{"compound": "O-doped BP (F-43m, 3.12% of P sites substituted, 1.3×10²¹ cm⁻³)", "system": "neutral dopants in a periodic supercell, lattice constants fixed at the undoped r2SCAN values, 3m site symmetry", "method": "DFT (r2SCAN)", "remark": "not checked against measurements", "mean linear lattice strain if the cell were freed [%]": -0.284, "linear lattice strain per dopant density [Å³]": -2.12, "computed change in the band gap from the dopants' lattice strain alone [eV]": -0.012}
{"compound": "Zn2SnO4 (P4122) with Ta on 6.25% of the Zn sites (1.5×10²¹ cm⁻³)", "system": "periodic array of neutral dopants, site beside 6 O, at the undoped r2SCAN lattice, site symmetry 1", "method": "DFT (r2SCAN)", "remark": "not checked against measurements", "mean linear lattice strain if the cell were freed [%]": 0.558, "lattice strain along c if the cell were freed [%]": 1.228, "lattice strain perpendicular to c if the cell were freed [%]": 0.224, "linear lattice strain per dopant density [Å³]": 3.62, "computed change in the band gap from the dopants' lattice strain alone [eV]": -0.090}
{"compound": "MgZnO2, Pmc2₁ phase, with 6.25% of Mg replaced by Si (1.3 × 10^21 cm^-3)", "system": "ordered-alloy model, periodic arrangement of neutral dopant atoms, cell size and shape as in the undoped r2SCAN bulk", "method": "DFT (r2SCAN)", "remark": "not checked against measurements", "mean linear lattice strain if the cell were freed [%]": 0.227, "lattice strain along a if the cell were freed [%]": -0.046, "lattice strain along b if the cell were freed [%]": 0.149, "lattice strain along c if the cell were freed [%]": 0.578, "linear lattice strain per dopant density [Å³]": 1.71, "computed change in the band gap from the dopants' lattice strain alone [eV]": -0.031}
{"compound": "Al-substituted InP (F-43m, 1.56% Al occupancy on the In site, 3.1×10²⁰ cm⁻³)", "system": "periodically repeated neutral impurities, r2SCAN+rVV10 lattice of the pure host", "method": "DFT (r2SCAN)", "remark": "not checked against measurements", "mean linear lattice strain if the cell were freed [%]": -0.120, "linear lattice strain per dopant density [Å³]": -3.91, "computed change in the band gap from the dopants' lattice strain alone [eV]": 0.021}